compound	symmetry	observed	theory	remark	result
D03 Mg3La	-	-	DFT-PBEsol	-	electron–phonon coupling constant times mean square phonon energy 87 meV²; logarithmic average phonon frequency ω_log 13.2 meV
β-BiKSe2	-	-	DFT (r2SCAN)	-	ε∞ (r2SCAN) 8.17
Ni2MnGa	Fm-3m	density 8.22 g/cm³ (L2_1, single crystal, X-ray density from cell with a = 5.805 A, X-ray diffraction)	DFT (r2SCAN)	-	ρ 8.37 g/cm³; energy relative to competing phases 11 meV/atom; cohesive energy 4.22 eV per atom; N(EF) 0.81 per eV per atom
K3Na3(NO2)Br5	P-1	-	hybrid DFT (HSE06)	-	computed bandgap 4.53 eV
HoZrO3	Pnma	-	DFT (r2SCAN)	4f levels left out	computed bandgap 0.36 eV
trigonal Sb2Te	P-3m1	-	r2SCAN+rVV10	-	ρ 6.84 g/cm³; energy relative to competing phases 102 meV/atom; cohesive energy 2.67 eV per atom; N(EF) 0.58 per eV per atom
orthorhombic ZnNaRbTe2	Cmc21	-	DFT (r2SCAN)	-	high-frequency dielectric constant ε∞ 4.44
trigonal SnAu3Li2	P-3m1	-	PBEsol with the coupling to phonons	-	linear specific heat coefficient 5.88 mJ/(mol K²)
cubic cesium tin iodide	Pm-3m	-	HSE06 with spin-orbit coupling	-	bandgap calculated using HSE06 with SOC 0.08 eV; E_inv (HSE06, negative for inverted bands) 0.08 eV; topological gap (HSE06) 0.00 eV
ZrO(C4O4)	P4/m	-	r2SCAN, of the electrons alone, at long wavelengths	-	birefringence δ 0.224; optical refractive index 1.878
rhombohedral AgTlNa2F6	R3	-	DFT (r2SCAN)	-	volume per atom 14.9 Å³/atom
hexagonal Sc4TbS5	P63/mmc	-	DFT (r2SCAN)	-	B0 104 GPa
orthorhombic Zn2K2SbP	Pmm2	-	HSE06 with spin-orbit coupling	-	HSE06 conduction-band-edge Rashba constant 0.14 eV Å; uniaxial spin fraction at the CB edge (HSE06) 94 %; overall uniaxial spin fraction at the conduction band minimum in HSE06 94 %; HSE06 VBM valley splitting 0.000 meV; HSE06 lowest direct band gap minus fundamental band gap, both including spin–orbit coupling 0.09 eV
cubic CaCs2GeCl6	Fm-3m	-	the Bethe-Salpeter equation (on r2SCAN's bands)	-	Bethe-Salpeter binding energy Eb of the first singlet exciton 0.765 eV; splitting between the lowest singlet and the lowest bright exciton 0.000 meV; total oscillator strength of the first bright excitonic transition 5.69 per nm³; singlet–triplet energy gap ΔEST 1072.2 meV
tetragonal Bi3O2S2Cl	I4mm	-	r2SCAN+D4	-	volume per atom 20.9 Å³/atom
NaTiNi2	Fm-3m	-	DFT (r2SCAN)	-	ΔHf 0.28 eV per atom